Calculated properties

| formula | space group | case | theory | energy relative to the unstrained cell [meV/atom] | mean in-plane stress, positive in tension [GPa] |
|---|---|---|---|---|---|
| Ge$_3$Si | Pmma | biaxially strained by -1.5% in the (010) plane | vdW-DF3-opt2 | 5.392 | -2.589 |